Computed values

LAK with a full core hole on r2SCAN geometries gives the mean spectrum of 8 random O atoms in a-InGaZnO (In:Ga:Zn = 1:1:4) (sample 4, generated by quenching, no defect introduced, smeared by 1 eV, energy axis anchored to the peak position measured for ZnO) (remark: not checked against measurements; a learned potential made the glass) a X-ray absorption cross-section σ at O K-edge peak 1 of 2 of 0.90 Mb and an O K-edge XAS peak cross-section (peak 2 of 2) of 0.87 Mb.
DFT-LDA gives wurtzite AlN with 33.3% Lu on the cation sublattice (biaxially strained (-1%) (0001) film, single Al32Lu16N48 SQS, coherent polarization reversal through the layered hexagonal phase) (remark: the same calculation in r2SCAN+rVV10 missed its lab check; real films switch at far lower fields) an intrinsic Ec from the steepest slope of the path (forward) of 29.9 MV/cm and a backward intrinsic coercive field (maximum-slope estimate from the switching path) of 29.9 MV/cm.
LAK on r2SCAN geometries gives an O atom (neighbours Ga at 1.84 Å (which has 4 O), Zn at 1.99 Å (4 O), Zn at 2.04 Å (4 O); 1.84 Å from the defect) at an O vacancy holding one H (charge +1; as H on metal; the missing O was bonded to 1 In and 2 Zn; nearest metals Zn at 1.8 Å, In at 2.2 Å, Zn at 2.3 Å, In at 2.8 Å and Ga at 3.1 Å) in amorphous InGaZnO4 (cooled at 270 K/ps) (remark: such values missed their lab check; a learned potential made the glass; includes a lasting rearrangement of the glass; the sign means little, as η is near 1) a NQCC C_Q for ¹⁷O of 2.62 MHz and an asymmetry parameter of the nuclear quadrupole interaction of 0.91.
harmonic transition-state theory on r2SCAN+rVV10//rev-vdW-DF2 gives the reaction RuO(dmbd)* → RuO* + dmbd* on Ru(10-15) (dmbd: 2,3-dimethylbutadiene) (remark: the same calculation in rev-vdW-DF2 missed its lab check on barriers) a base-10 logarithm of the forward reaction rate constant in s⁻¹ at 200 °C of 10.0, a base-10 logarithm of the forward reaction rate constant in s⁻¹ at 300 °C of 10.5, a base-10 logarithm of the forward reaction rate constant in s⁻¹ at 400 °C of 10.9 and a log10 of the site-normalized backward rate constant in s⁻¹ at unit coverages, 300 °C of 5.3.